DFT results

When Sr3V2O6 [P-1] is calculated with r²SCAN+U, the phonon free energy at 50 K is 56 meV atom⁻¹, the phonon free energy at 100 K is 54 meV atom⁻¹, the phonon free energy at 200 K is 44 meV atom⁻¹, the phonon free energy at 298 K is 25 meV atom⁻¹, the phonon free energy at 600 K is -71 meV atom⁻¹ and the phonon free energy at 1000 K is -255 meV atom⁻¹. We ran r²SCAN+rVV10 on Se2S [P1] and found that its phonon free energy at 50 K is 28 meV atom⁻¹, its phonon free energy at 100 K is 21 meV atom⁻¹, its phonon free energy at 200 K is -5 meV atom⁻¹, its phonon free energy at 298 K is -42 meV atom⁻¹, its phonon free energy at 600 K is -198 meV atom⁻¹ and its phonon free energy at 1000 K is -464 meV atom⁻¹. When SrCo3(PO4)3 [Imma] is calculated with r²SCAN+U, the phonon free energy at 50 K is 86 meV atom⁻¹, the phonon free energy at 100 K is 85 meV atom⁻¹, the phonon free energy at 200 K is 77 meV atom⁻¹, the phonon free energy at 298 K is 64 meV atom⁻¹, the phonon free energy at 600 K is -11 meV atom⁻¹ and the phonon free energy at 1000 K is -163 meV atom⁻¹. When Mg(HSO4)2 [P21/c] is calculated with r2SCAN, the phonon free energy at 50 K is 130 meV atom⁻¹, the phonon free energy at 100 K is 129 meV atom⁻¹, the phonon free energy at 200 K is 121 meV atom⁻¹, the phonon free energy at 298 K is 109 meV atom⁻¹, the phonon free energy at 600 K is 42 meV atom⁻¹ and the phonon free energy at 1000 K is -93 meV atom⁻¹.